Calculated properties

Si substituting for one Ru atom in the first layer of the Ru(10-10) surface by BEEF-vdW on rescaled rev-vdW-DF2 geometries (remark: the same calculation in rev-vdW-DF2 missed its lab check on pure metals) -> substitution energy of Si for Ru relative to bulk Si and bulk Ru -1.87 eV, impurity segregation energy, E(this site) − E(same site type 4.6 Å deep) -1.50 eV
reaction CCHCH2CHCCHCH2CO* + O* → CCHCH2CHCCCH2CO* + OH* on the Ir(111) surface by optB88-vdW//rev-vdW-DF2 (remark: not checked against measurements) -> reaction energy relative to isolated adsorbed species, without coadsorbate interactions 0.23 eV
GaN:La (25 cat%), layered hexagonal structure with the layers fixed flat, fully relaxed Ga36La12N48 supercell, one special quasi-random structure by r2SCAN+rVV10 (remark: not checked against measurements) -> energy above the wurtzite phase 377.4 meV per formula unit
amorphous In-Ga-Zn oxide (In:Ga:Zn = 2:2:1), Ga atom (bonded to 5 O; 2.84 Å from the defect) at interstitial H (charge -1; as a hydroxyl; nearest metals Zn at 2.3 Å, Zn at 2.4 Å, Ga at 2.7 Å, Zn at 2.7 Å and Ga at 2.7 Å) by HSE06 on r2SCAN geometries (remark: such values missed their lab check; a learned potential made the glass; the structure isn't a minimum in HSE06; metals trap two of the electrons, and in HSE06 such forms are almost never as stable as charge +1) -> C_Q (e²qQ/h) of ⁷¹Ga 11.6 MHz
gas-phase reaction YCl2(OH) → YCl2 + OH by a collision-limit estimate on CCSD(T)//PBE0-D3(BJ) (remark: not checked against measurements) -> log10 k∞ (s⁻¹), upper bound, 200 °C -42.3, log10 k∞ (s⁻¹), upper bound, 300 °C -31.9, log10 k∞ (s⁻¹), upper bound, 400 °C -24.6
antipolar orthorhombic (Pbca) HfO2 with La on 6.25% of the cation sites and F on 3.12% of the anion sites, stress-free, one quasi-random Hf30La2O62F2 cell by r2SCAN+rVV10 (remark: not checked against measurements) -> shortest lattice parameter of the pseudocubic cell 5.042 Å, intermediate pseudocubic lattice parameter 5.100 Å, longest pseudocubic lattice parameter 5.245 Å
the gas-phase dissociative electron attachment e⁻ + ZnCl(acac) → Zn(acac)⁻ + Cl, acac: acetylacetonato by PBE0-D3(BJ)//ωB97X-D3(BJ) (remark: not checked against measurements) -> thermochemical reaction threshold ΔE(0 K) 3.24 eV
vacuum-separated ZrO2 (100) slab containing 6 cation planes and constructed from the antipolar orthorhombic structure (space group Pbca), indexing cell 10.1 Å × 5.3 Å × 5.1 Å, H2O uptake of 3 per 27 Å² per side by one-shot HSE06 on r2SCAN+rVV10 orbitals and geometries (remark: the same calculation in r2SCAN+rVV10 missed its lab check) -> E_surf (mean of both faces, relative to the crystal and free H2O at 0 K) -0.31 J m-2, total-energy change on adsorption per H2O added to the pristine slab (negative if stabilizing) -1.148 eV